With HSE06, we obtain for V_O with added H near the a-SiO2/a-InGaZnO4 interface (1.3 Å into the a-InGaZnO4 from interface 1) (remark: one site in one model; shallow levels aren't counted; the passivant doesn't stay bonded at the defect; includes a wider rearrangement of the stack) a stable charge across the gap of amorphous InGaZnO4 of 3 e.
With HISS, we obtain for V_O with added F near the a-Al2O3/a-InGaZnO4 interface (2.0 Å into the a-Al2O3 from interface 1) (remark: one site in one model; shallow levels aren't counted) a stable charge across the gap of amorphous InGaZnO4 of 1 e.
With HISS, we obtain for a-HfO2/a-InGaZnO4 interface with a nearby oxygen vacancy (3-coordinated site (all Hf) in amorphous HfO2, 3.1 Å away from interface 1) (remark: one site in one model; shallow levels aren't counted; a nearby site is lower; a lower state of another sort isn't counted; a lower structure may be missing) a stable charge across the gap of amorphous InGaZnO4 of 2 e.